Within r2SCAN, NiFe3As2 (Pmn21, No. 31) (remark: doubtful: it includes the strain energy of another functional's geometry) is found to have a formation energy per atom of 0.03 eV/atom.

A neutral missing Nb atom (V_Nb) in NbWSe3Te (P3m1, No. 156) (24-atom cell) was studied in rSCAN, where its average DOS within approximately ±0.4 eV of the Fermi level equals 0.346 states/eV per atom.